DFT results

When a free-standing 1.14 nm thick (110) film of Cu [Fm-3m] (9 atomic layers, with 5.5 O atoms/nm² adsorbed in an ordered layer on the top face, 300 K, current along [1-10]) is calculated with DFT-r2SCAN (remark: not checked against measurements), the ballistic conductance per width (Fermi level shifted by -0.2 eV) is 8.35 G₀/nm, the ballistic conductance per width (Fermi level shifted by -0.1 eV) is 8.92 G₀/nm, the ballistic conductance per width (Fermi level shifted by +0.1 eV) is 10.3 G₀/nm and the ballistic conductance per width (Fermi level shifted by +0.2 eV) is 9.96 G₀/nm.
When the reaction HBr(g) → Br(surface) + 1/2 H2(g) on clean InP(110) surface after uptake of 1.4 Br atoms/nm² (lateral cell area of 1.47 nm²) is calculated with HSE06//r2SCAN+rVV10 (remark: r2SCAN+rVV10 missed its lab check on metals), the mean reaction energy (from zero up to this coverage) is -0.70 eV.
When Ga on Hf's site next to Ta on Hf's site in HfZrO4 [Pc] (polar orthorhombic phase, Hf and Zr in alternate (001) planes, charge 0, atom: O with 1 Ga at 2.06 Å, 2 Zr at 2.17 to 2.36 Å and 1 Ta at 2.21 Å, 2.1 Å from the defect) is calculated with HSE06 ΔSCF on r2SCAN geometries (remark: such values missed their lab check), the core-level O 1s binding-energy shift (relative to the same site in the perfect crystal) is -0.17 eV and the core-level O 1s binding-energy shift (relative to the mean over O's sites in the perfect crystal) is 0.06 eV.
When a C atom (bonded to 2 H, O and C; one of 3 alike) of intact adsorbed (3-aminopropyl)triethoxysilane on dried amorphous SiO₂ surface with strained, exposed Si and a free OH density of 1.4 nm⁻² (adsorbed at an areal density of 0.69/nm²) is calculated with r2SCAN+rVV10 (remark: one small patch, and a learned potential made the glass; the surface is metastable, as it has a lower form), the shortest bond length C-H is 1.09 Å, the longest bond length C-H is 1.10 Å, the bond length C-O is 1.43 Å, the bond length C-C is 1.51 Å and the height above the adsorbate-free surface's top heavy atom is 2.5 Å.
When V_O with added N near the a-Al₂O₃/a-InGaZnO₄ interface (d_int = 2.5 Å (in a-InGaZnO₄, from interface #2)) is calculated with DFT-r2SCAN (remark: one site in one model; one charge is only metastable; the glass itself may hold the carrier; the defect moves or rebonds away from this site; a nearby site is lower; a lower state of another sort isn't counted; includes a wider rearrangement of the stack; an unsure charge correction; the same calculation in HSE06 missed its lab check), the transition level above valence band of amorphous InGaZnO4 (+4/+3) is 1.76 eV.
We ran r2SCAN molecular dynamics on one impact of a neutral 25 eV Kr atom on bromine-terminated silicon (100) in the 2×1 reconstruction (one Br at each end of every dimer) (normal-incidence trajectory, lateral offset 0.93 Å from Br (2.1 Å above top) and 0.70 Å from Si (at top), T = 0 K) (remark: not checked against measurements; a longer run might end differently; one trajectory, not a mean) and found that its number of the slab's bonds left broken is 0.00.
We ran PBEsol on r2SCAN geometries on Re diffusion via vacancies in MoC [#187] (Mo-site substitutional–vacancy pair, vacancy also on the Mo site) (remark: not checked against measurements; a structure wasn't relaxed in its final electronic state; activation energies built on it missed their lab check) and found that its migration barrier (along [001]) is 3.49 eV, its upper bound on the migration barrier (in all three dimensions) is 4.18 eV and its top of the highest hop in which the guest moves (above the lowest guest-vacancy pair) is 3.49 eV.
We ran DFT-r2SCAN on Pd-doped Rh Σ5 (210)[001] symmetric tilt grain boundary (fcc) (solute on the roomiest Rh site, 0.81 nm² of boundary per solute atom) (remark: this method missed its lab check) and found that its segregation energy from a substitutional site in bulk Rh (negative if bound) is -0.42 eV.
When a Ga atom (bonded to 4 O at 1.82 to 1.86 Å) (the 2nd highest in coupling of 4 such) in a-GaZnO (Ga:Zn = 2:1) (defect-free, melt-quenched sample 8) is calculated with DFT-r2SCAN (remark: such values missed their lab check; a learned potential made the glass), the quadrupole coupling C_Q of ⁷¹Ga is 12.5 MHz and the field-gradient asymmetry η is 0.56.
When Si in place of one N atom 4.3 Å below the TiN(100) surface is calculated with rev-vdW-DF2 (remark: run without spin, though it may be magnetic), the height of Si above the clean surface's top atoms is -4.22 Å, the displacement of Si from the lattice site is 0.08 Å, the distance from Si to the nearest Ti is 2.27 Å, the Bader charge of Si is -0.94 e and the largest displacement of a host atom is 0.26 Å.
We ran r2SCAN+rVV10 on 1.9 F/nm² adsorbed on the initially bare 4H-SiC (112̄0) surface (lateral cell area of 1.07 nm²) and found that its number of broken back bonds in the cell is 0.
When the etch step (*Ge)(*GeH)Ge(OH)2 + H2O(g) → (*GeH)Ge(OH)3 + *GeH (H2O breaking the Ge-Ge back bond; once the site has reacted with 1 H2O) on H/Ge(110) at a coverage of one H on every top-layer Ge atom (periodic slab with a lateral area of 1.36 nm²) is calculated with HSE06-D3(BJ)//r2SCAN+rVV10 (remark: its k-points omit Γ, so the gap may be too wide), the computed gap of the thin slab with its surface states (before the step) is 2.39 eV, the highest occupied level of the slab (before the step, relative to vacuum) is -5.19 eV, the lowest unoccupied level of the slab (before the step, relative to vacuum) is -2.81 eV and the computed gap of the thin slab with its surface states (with the products adsorbed) is 2.45 eV.
When Hf on Ga's site in zinc-blende GaP [F-43m] (charge -1, spin 1, about C3v symmetry, nucleus: Ga with 4 P at 2.34 to 2.37 Å, 3.91 Å from the atom with the most spin, mean of 3 alike) is calculated with DFT-HSE06 (remark: the isotropic part lacks core polarization), the isotropic ⁶⁹Ga hyperfine coupling a is 131 MHz and the axial ⁶⁹Ga hyperfine coupling b (A∥ = a + 2b) is 1.56 MHz.
We ran r2SCAN on r2SCAN+rVV10 geometries on a surface O atom (bonded to Si, and to Al of the adsorbate; accepting 2 H bonds from N; 0.1 Å below the adsorbate-free surface's top heavy atom) beside intact adsorbed AlCl3 on OH/NH-terminated β-Si₃N₄(0001) with 6.0 OH nm⁻² and 6.0 NH nm⁻² (adsorbed at an areal density of 0.67/nm²) (remark: the surface is metastable, as it has a lower form; a bond of the surface opens) and found that its Bader charge of O (ground state) is -1.63 e and its Bader charge of O (with the core hole, counting its charge) is -0.93 e.
We ran DFT-HSE06 on a Ge dangling bond with three Ge back-bonds in the near-interface region of Ge(001) covered by HfO₂ (0.7 Å into the Ge from interface 2, the lower (001) face of Ge against HfO2, total charge 0, reaction: Ge-H + HF → Ge-F + H2) (remark: one path at one site in one model; an end point may not be fully relaxed; more than one step, with one saddle converged; HSE06 and r2SCAN have different tops; not checked against measurements) and found that its energy of the transition state relative to the neutral passivated site alone and HF in the gas is 0.43 eV.
When an O atom (bonded to 3 In and 1 Ga; 3.20 Å from the defect) at interstitial H (charge +1; as a hydroxyl; nearest metals Ga at 2.4 Å, Ga at 2.5 Å, In at 2.6 Å, In at 2.6 Å and In at 2.7 Å) in a-InGaO (In:Ga = 1:1) is calculated with HSE06 on r2SCAN geometries (remark: such values missed their lab check; a learned potential made the glass), the quadrupole coupling C_Q of ¹⁷O is -3.38 MHz.
When Zr_{Sc}-N_{O} in cubic Sc₂O₃ (most favourable atomic arrangement for each defect charge) is calculated with DFT-HSE06 (remark: not checked against measurements), the change in formation energy at a hydrostatic volume change of -1.5% (charge -2, Fermi level at the valence band top) is 169 meV, the change in formation energy at a hydrostatic volume change of +1.5% (charge -2, Fermi level at the valence band top) is -168 meV, the change in formation energy at -2% biaxial strain in the (001) plane in the most favourable orientation (charge -2, Fermi level at the valence band top) is 124 meV, the change in formation energy at +2% biaxial strain in the (001) plane in the most favourable orientation (charge -2, Fermi level at the valence band top) is -428 meV, the change in formation energy at -1% strain under uniaxial stress along [110] in the most favourable orientation (charge -2, Fermi level at the valence band top) is -17 meV and the change in formation energy at +1% strain under uniaxial stress along [110] in the most favourable orientation (charge -2, Fermi level at the valence band top) is -116 meV.
We ran harmonic transition-state theory on optB88-vdW//rev-vdW-DF2 on the reaction H2O* → OH* + H* on Ru(10-15) precovered with 1.8 (EtCp) per nm² (1.69 nm² cell) (remark: the same calculation in rev-vdW-DF2 missed its lab check on clean surfaces' barriers) and found that its log10 of the forward rate constant in s⁻¹ (200 °C) is 7.8, its log10 of the forward rate constant in s⁻¹ (300 °C) is 8.7, its log10 of the forward rate constant in s⁻¹ (400 °C) is 9.3 and its log10 of the backward rate constant in s⁻¹ (300 °C, per site at unit coverages) is 1.1.
When rock-salt MgO:(B,N) with 1 B_Mg and 1 N_O in 16 formula units (most stable configuration found, fully relaxed cell, monoclinic Cm, pseudocubic a ≤ b ≤ c, monodomain, constant strain, T = 0 K) is calculated with DFT-PBEsol (remark: not checked against measurements; r2SCAN+rVV10 misses the rise in permittivity seen in real (Be,Mg)O films), the permittivity between fields of ±1 MV/cm (along c) is 10.7, the polarization induced by 1 MV/cm (along c) is 0.86 μC/cm² and the energy density stored at 1 MV/cm (along c) is 0.43 J/cm³.
We ran PBEsol on HSE06 geometries on a Si vacancy (charge -2; 7.7 Å into the Si0.5Ge0.5 from the interface; nearest its centre are Ge at 1.8 Å, Si at 1.9 Å and Ge at 2.0 Å) in a stack of commensurately grown Si₀.₅Ge₀.₅ on the (001) surface of silicon (remark: atoms' shifts narrowly missed their lab check; one small model of the interface; not converged with the cell's size) and found that its initial-state Ge 2p binding-energy shift caused by the defect (one atom 1.8 Å from the defect's centre) is -0.48 eV, its initial-state Si 2p binding-energy shift caused by the defect (one atom 1.9 Å from the defect's centre) is -0.17 eV, its initial-state Ge 2p binding-energy shift caused by the defect (one atom 2.0 Å from the defect's centre) is -0.67 eV, its initial-state Si 2p binding-energy shift caused by the defect (one atom 2.0 Å from the defect's centre) is -0.40 eV, its initial-state Si 2p binding-energy shift caused by the defect (mean over 2 atoms 3.6 Å from the defect's centre) is -0.23 eV and its initial-state Ge 2p binding-energy shift caused by the defect (one atom 3.6 Å from the defect's centre) is -0.44 eV.
We ran transition-state theory on RPBE//r2SCAN+rVV10 on the reaction NH3(g) → NH2* + H* (dissociative adsorption; NH2 goes to the B atom and H to the N atom) at two bonded surface atoms (bare B and bare N) on GaN(101̄0) clean surface (1.32 nm² slab cell) (remark: r2SCAN+rVV10 missed its lab check on barriers; a higher saddle may lie on the way) and found that its log10 of the rate of crossing the barrier in s⁻¹ (from the gas at 1 Torr, per free site, 700 °C) is -1.1, its log10 of the rate of crossing the barrier in s⁻¹ (from the gas at 1 Torr, per free site, 900 °C) is -0.4 and its log10 of the rate of crossing the barrier in s⁻¹ (from the gas at 1 Torr, per free site, 1100 °C) is 0.1.
We ran harmonic transition-state theory on rev-vdW-DF2 on the reaction Rh(CH2CHCH2)(CO)2* → Rh(CO)2* + CH2CHCH2* on Si-terminated MnP-type RhSi(011) (axes b < a < c) precovered with 12.6 H per nm² (simulation cell of 1.58 nm² in the surface plane) (remark: this method missed its lab check on clean surfaces' barriers; the surface itself rearranges; the layer rearranges into a higher form than its reference, and a lower one may exist; only an estimate, as no saddle converged; may be too fast, as any rise to the separated fragments isn't counted) and found that its log10 of the reaction probability per collision from the gas (300 °C, if the layer doesn't block it) is 0.0.
We ran RPBE//rev-vdW-DF2 on the reaction CH3C(C)C(C)CH3* → CH3C(C)C(C)CH2* + H* on Al/Ru-terminated RuAl(110) (remark: not checked against measurements) and found that its reaction energy (each species adsorbed separately) is 0.46 eV.
When an H on metal at interstitial H (charge -1) in amorphous InGaZnO₄ cooled from the melt at 3 K/ps is calculated with LAK on r2SCAN geometries (remark: such values missed their lab check, which had only other elements; a learned potential made the glass; most sites include a lasting rearrangement of the glass; most sites probably have a lower form), the size of the quadrupole coupling C_Q of ²H (mean over 31 sites) is 0.055 MHz, the size of the quadrupole coupling C_Q of ²H (lowest of 31 sites) is 0.029 MHz, the size of the quadrupole coupling C_Q of ²H (highest of 31 sites) is 0.092 MHz, the scatter (1σ) of the size of the quadrupole coupling C_Q of ²H (over 31 sites) is 0.018 MHz, the size of the quadrupole coupling C_Q of ²H (mean over the 7 sites where it's bonded to 1 Ga and 1 Zn) is 0.070 MHz and the size of the quadrupole coupling C_Q of ²H (mean over the 3 sites where it's bonded to 1 In) is 0.058 MHz.